Calculated properties

## Al7 B1 N8 in #156
DFT (r2SCAN) results
hydrostatic piezoelectric strain constant: 1.1 pC/N
lowest eigenvalue of the piezoelectric strain tensor d_3jk (field along polar axis 3): -1.9 pC/N
maximum shear-mode piezoelectric charge coefficient: 5.9 pC/N
k²_max (thickness-shear mode): 6.1 %
piezoelectric sensing figure of merit of a clamped film: 10.8 GV/m